Simulation summary

HSE06 gives Y3RhSi2 (Pnma) a calculated band gap of 0.00 eV.
r2SCAN predicts that PuWN3 (R3c) has a calculated band gap of 0.00 eV.
HSE06 gives Th(C2O4)2·2H2O (C2/c) a calculated band gap of 5.18 eV.
r2SCAN+rVV10 gives BeIn2I4 (P21) a calculated band gap of 2.56 eV.
HSE06 predicts that Ba2CeCu2Se5 (C2/m) has a calculated band gap of 1.09 eV.
HSE06 gives Ce2SeS2 (Immm) a calculated band gap of 2.85 eV.
HSE06 predicts that Tl2CoNp3O12 (C2/m) has a calculated band gap of 2.70 eV.
HSE06 gives CsRb2K2ReO6 (C2/m) a calculated band gap of 3.66 eV.
HSE06 predicts that CsTbSe4 (P4/nbm) (remark: 4f levels left out) has a calculated band gap of 1.25 eV.
HSE06 predicts that Ni5GaP (P4/mmm) has a calculated band gap of 0.00 eV.
HSE06 predicts that FeHfCl6 (C2/c) has a calculated band gap of 3.60 eV.
HSE06 gives C12H9NO4S2 (P-1) a calculated band gap of 4.56 eV.
r2SCAN predicts that Fe2IrPd (Pmmm) has a calculated band gap of 0.00 eV.
r2SCAN gives Sr2H3Br (P-3m1) a calculated band gap of 2.62 eV.
HSE06 predicts that Mg4GeSi (R-3m) has a calculated band gap of 0.53 eV.
r2SCAN+rVV10 gives Y5AlBi2 (Pbam) a calculated band gap of 0.00 eV.
HSE06 predicts that Cs2KF4 (I4/mmm) has a calculated band gap of 0.00 eV.
r2SCAN gives NaLiZn3O4 (Cm) a calculated band gap of 1.94 eV.
HSE06 gives NiRh4Ge2 (R-3m) a calculated band gap of 0.00 eV.
HSE06 gives CaCuRhO4 (Imma) a calculated band gap of 0.59 eV.
HSE06 predicts that AsO2 (Pnma) has a calculated band gap of 5.53 eV.
HSE06 gives Cs2CN2 (Immm) a calculated band gap of 3.41 eV.
r2SCAN predicts that TiRu4Ga3 (I4/mmm) has a calculated band gap of 0.00 eV.
r2SCAN gives Sr2LaCu3O6 (P4/mmm) a calculated band gap of 0.32 eV.
HSE06 gives LaMn2CmO6 (Pmc21) a calculated band gap of 1.45 eV.
HSE06 gives Ba2LaAuO6 (Fm-3m) a calculated band gap of 3.54 eV.
HSE06 predicts that Cs2ZnS2 (Ibam) has a calculated band gap of 3.80 eV.
r2SCAN+rVV10 gives AuMo6Te6 (C2) a calculated band gap of 0.00 eV.
HSE06 predicts that Rh4Pt3Sn (C2/m) has a calculated band gap of 0.00 eV.
HSE06 gives AgSi2BO6 (C2/c) a calculated band gap of 4.55 eV.
HSE06 gives C16H30N2NiO10 (P-1) a calculated band gap of 4.68 eV.
HSE06 gives Cu2CdSiSe3S (Cm) a calculated band gap of 1.68 eV.